Computed values

compound & case & method & remark & result \\
\hline
fluorinated bixbyite Y$_{2}$O$_{3}$(111) (3.1 bridging F/nm²) after adsorption of 2.1 HF/nm² & reaction HF(g) → HF(surface, split or whole), cell area 1.94 nm² & r²SCAN+rVV10 & not checked against measurements & mean energy change of the reaction on going from zero to this coverage -2.48 eV; mean reaction energy between 1.0 nm⁻² and this coverage -2.47 eV \\
restructured, hydroxylated tetragonal-phase SrTiO$_{3}$(001) slab, SrO-terminated, with OH bridging pairs of Sr and lattice OH, 3.3 OH per square nanometre swapped for Br & reaction OH(surface) + 1/2 Br2(g) → Br(surface) + 1/2 O2(g) + 1/2 H2(g), cell area 1.21 nm² & rev-vdW-DF2//r²SCAN+rVV10 & not checked against measurements & mean energy change of the reaction on going from zero to this coverage 1.03 eV \\
initially bare anatase TiO2(001), after replacing 3.1 O per nm² by S & reaction O(surface) + H2S(g) → S(surface) + H2O(g), 1.28 nm² cell & HSE06//r²SCAN+rVV10 & not checked against measurements; the starting surface has a lower form & mean reaction energy between 1.6 nm⁻² and this coverage -0.31 eV \\
initially bare 4H-SiC(11-20), after adsorbing 7.5 S per nm² & reaction 1/2 S2(g) → S(surface), 1.07 nm² cell & RPBE//r²SCAN+rVV10 & r2SCAN+rVV10 missed its lab check on metals & mean energy change of the reaction on going from zero to this coverage -1.74 eV; mean reaction energy between 3.7 nm⁻² and this coverage -1.53 eV \\